Calculated properties

[DFT-HSE06] diamond cubic silicon [Fd3̄m, No. 227], complex formed by a substitutional Ga atom and a substitutional Au atom, charge +1, spin 1/2, about Cs symmetry, nucleus: Si with 3 Si at 2.33 to 2.37 Å and 1 Au at 2.44 Å, 4.09 Å from the atom with the most spin, mean of 2 alike (remark: rough, as it's sensitive to the k-mesh; the isotropic part lacks core polarization): ²⁹Si HFC Axx (principal value of smallest magnitude) = -6.04 MHz, ²⁹Si A-tensor principal component of second-largest magnitude = -7.35 MHz, ²⁹Si A-tensor eigenvalue of greatest magnitude = -35.0 MHz